When fluorine incorporated in place of oxygen in an amorphous oxide of In, Ga and Zn in the atomic ratio 4:1:1 (at an O site originally bonded to In at 2.08 Å, In at 2.12 Å, In at 2.13 Å) is calculated with DD-PBE0 (remark: a learned potential made the glass; not checked against measurements; one site in one model; includes a lasting rearrangement of the glass), the Fermi level, counted upwards from the conduction band minimum, at which the ion takes two electrons and parts into a neutral O vacancy and a distant ion (charge +1) is 0.48 eV.
We ran HSE06 on a substitutional chlorine impurity (Cl_O) in amorphous InGaZnO₄ (at an O site originally bonded to Zn at 1.96 Å, In at 2.03 Å, In at 2.08 Å) (remark: a learned potential made the glass; not checked against measurements; one site in one model) and found that its Fermi level, counted upwards from the conduction band minimum, at which the ion takes two electrons and parts into a neutral O vacancy and a distant ion (charge +1) is 0.16 eV.
When F on O's site in amorphous In-Ga-Zn oxide (In:Ga:Zn = 4:2:3) (at an O site originally bonded to Zn at 1.94 Å, In at 2.12 Å, In at 2.24 Å, In at 2.28 Å) is calculated with DD-PBE0 (remark: a learned potential made the glass; not checked against measurements; one site in one model), the Fermi level, counted upwards from the conduction band minimum, at which the ion takes two electrons and parts into a neutral O vacancy and a distant ion (charge +1) is 0.15 eV.
We ran HISS on substitutional Cl on the O site in amorphous In-Ga-O (In:Ga = 1:1) (at an O site originally bonded to Ga at 1.84 Å, Ga at 1.84 Å, In at 2.18 Å) (remark: a learned potential made the glass; not checked against measurements; one site in one model) and found that its Fermi level, counted upwards from the conduction band minimum, at which the ion takes two electrons and parts into a neutral O vacancy and a distant ion (charge +1) is 0.63 eV.